Al2Ga2PSb3 (space group P-4m2), in the Ga2Al2AsSb3 lattice by DFT (PBEsol) => mean NN distance 2.592 Å, mean bond length between the P site and its 4 nearest neighbours 2.481 Å
cubic CdF2 by DFT (PBE) => lowest zone-centre optic mode frequency (negative when imaginary) 194.7 cm⁻¹